Sn4PbSiN2 (space group P2/m) | TM | density of states within about 0.2 eV of the Fermi level: 0.400 states/eV per atom
Ni$_{2}$CoRu$_{5}$ (space group I4/mmm), under 16 GPa | LDA (VWN) | density of states within about 0.2 eV of the Fermi level: 1.169 states/eV per atom | spin polarisation near the Fermi level: -7.55 % | largest spin moment on one atom: 0.963 μB
SnAu$_{2}$Sb (space group P4/mmm), uniaxial [110] strain of +1.6% | DFT-PBEsol | density of states within about 0.2 eV of the Fermi level: 0.447 states/eV per atom | mean Fermi velocity: 11.30 10⁵ m/s | energy relative to the unstrained cell: 3.102 meV/atom | uniaxial stress, positive in tension: 2.635 GPa
GaFe$_{3}$Mg$_{2}$ (space group R$\bar{3}$m) | AM05 | density of states within about 0.2 eV of the Fermi level: 0.912 states/eV per atom | spin polarisation near the Fermi level: -47.17 % | largest spin moment on one atom: 2.246 μB
NbO (space group Pm-3m) | SCAN | density of states within about 0.2 eV of the Fermi level: 0.329 states/eV per atom
HgPb$_{4}$Te$_{5}$ (space group I4/mmm) | r2SCAN+rVV10 | density of states within about 0.2 eV of the Fermi level: 0.143 states/eV per atom
Al$_{5}$NiAgRh (space group P3m1), under 6 GPa | LDA+SOC | density of states within about 0.2 eV of the Fermi level: 0.226 states/eV per atom
PtFe$_{7}$ (space group Pmmm) | rVV10 | density of states within about 0.2 eV of the Fermi level: 0.828 states/eV per atom | spin polarisation near the Fermi level: -11.10 % | largest spin moment on one atom: 2.806 μB | magnetocrystalline anisotropy (positive for an easy axis): 0.024 meV/atom | magnetocrystalline anisotropy per volume (positive for an easy axis): 0.312 MJ/m³ | orbital moment of the most magnetic element: 0.067 μB
Mn8Ge (space group I4/mmm), -0.8% biaxial strain in the (001) plane | DFT-r2SCAN | density of states within about 0.2 eV of the Fermi level: 1.087 states/eV per atom | energy relative to the unstrained cell: 1.157 meV/atom | mean in-plane stress, positive in tension: -2.293 GPa
Pd$_{2}$Se$_{3}$ (space group R$\bar{3}$m), under 1 GPa | r2SCAN+rVV10 | density of states within about 0.2 eV of the Fermi level: 0.516 states/eV per atom
Al$_{3}$Rh$_{5}$ (space group Cmmm), (010) in-plane biaxial strain of +2%, no out-of-plane cell relaxation | DFT-HSE06 | density of states within about 0.2 eV of the Fermi level: 0.339 states/eV per atom | energy relative to the unstrained cell: 16.61 meV/atom | mean in-plane stress, positive in tension: 9.388 GPa
Cd$_{4}$AuPt$_{3}$ (space group P4/mmm), lattice parameters set to Pt$_{3}$AuZn$_{4}$ values | DFT-PBEsol | density of states within about 0.2 eV of the Fermi level: 0.228 states/eV per atom
HNiO2 (space group Pmn21) | r2SCAN+rVV10 | density of states within about 0.2 eV of the Fermi level: 0.259 states/eV per atom
Cu$_{4}$Au$_{3}$Si (space group P4/mmm) | DFT-r2SCAN | density of states within about 0.2 eV of the Fermi level: 0.282 states/eV per atom
Cs2TlGaCl6 (space group P4/mmm) | DFT-r2SCAN | density of states within about 0.2 eV of the Fermi level: 0.156 states/eV per atom
Hf$_{5}$C$_{4}$O (space group Immm) | GAM | density of states within about 0.2 eV of the Fermi level: 0.175 states/eV per atom
Co4Pt5Ni (space group P4/mmm), at 1.5 GPa | BEEF-vdW | density of states within about 0.2 eV of the Fermi level: 1.111 states/eV per atom | spin polarisation near the Fermi level: -63.23 % | largest spin moment on one atom: 1.939 μB
Zn$_{2}$YbP$_{2}$ (space group P$\bar{3}$m1) | WC (remark: doubtful: the average over energy may be far from the value at the Fermi level itself, and can even change the other way) | density of states within about 0.2 eV of the Fermi level: 1.066 states/eV per atom
SnCoCu$_{2}$ (space group R3m), under 2.5 GPa | DFT-r2SCAN | density of states within about 0.2 eV of the Fermi level: 0.414 states/eV per atom | spin polarisation near the Fermi level: -42.58 % | largest spin moment on one atom: 1.850 μB
Al$_{3}$Co$_{3}$Nb$_{2}$ (space group P4mm), under uniaxial strain of +2.25% in the [110] direction, other dimensions fixed | DFT-r2SCAN | density of states within about 0.2 eV of the Fermi level: 0.681 states/eV per atom | energy relative to the unstrained cell: 6.441 meV/atom | uniaxial stress, positive in tension: 6.856 GPa
Ag$_{3}$Zn (space group Pm$\bar{3}$m) | DFT-HSE06 | density of states within about 0.2 eV of the Fermi level: 0.224 states/eV per atom | mean Fermi velocity: 15.08 10⁵ m/s
Ag$_{3}$RhLa$_{4}$ (space group Pmm2) | HSEsol | density of states within about 0.2 eV of the Fermi level: 0.629 states/eV per atom
NiPdGe$_{2}$ (space group P2$_{1}$/m), uniaxial [001] strain of -1.2% | HISS | density of states within about 0.2 eV of the Fermi level: 0.236 states/eV per atom
AlNiTi$_{6}$ (space group Pm$\bar{3}$), (001)-plane biaxial strain: +1% | DFT (LDA) | density of states within about 0.2 eV of the Fermi level: 1.324 states/eV per atom | energy relative to the unstrained cell: 1.280 meV/atom | mean in-plane stress, positive in tension: 2.308 GPa
bcc V, (111)-plane biaxial strain: +2% | AM05 | density of states within about 0.2 eV of the Fermi level: 1.683 states/eV per atom | mean Fermi velocity: 4.122 10⁵ m/s | energy relative to the unstrained cell: -0.121 meV/atom | mean in-plane stress, positive in tension: 0.532 GPa
Zn$_{4}$Co$_{5}$Ta (space group P4/mmm) | vdW-DF-cx | density of states within about 0.2 eV of the Fermi level: 1.064 states/eV per atom | spin polarisation near the Fermi level: -48.99 % | largest spin moment on one atom: 1.058 μB
hcp Co (space group P63/mmc) | DFT (LDA) | density of states within about 0.2 eV of the Fermi level: 0.817 states/eV per atom | spin polarisation near the Fermi level: -63.61 % | largest spin moment on one atom: 1.573 μB; vs measured: ordered moment 1.72 μB (for Co, 0 K, neutron diffraction)
InGeP (space group P63mc), -3% biaxial strain in the (11-20) plane | WC | density of states within about 0.2 eV of the Fermi level: 0.372 states/eV per atom
YScSn6 (space group P4/mmm) | N12 | density of states within about 0.2 eV of the Fermi level: 0.597 states/eV per atom
gamma-TiAl (space group P4/mmm), +0.5% uniaxial strain along [001] | DFT (LDA) | density of states within about 0.2 eV of the Fermi level: 0.914 states/eV per atom | mean Fermi velocity: 3.682 10⁵ m/s | energy relative to the unstrained cell: 0.098 meV/atom | uniaxial stress, positive in tension: 0.560 GPa
KTlZn2Bi2 (space group P-3m1) | SCAN | density of states within about 0.2 eV of the Fermi level: 0.069 states/eV per atom
NiMn$_{5}$ (space group Amm2), uniaxial [010] strain of +3% | optB88-vdW | density of states within about 0.2 eV of the Fermi level: 1.361 states/eV per atom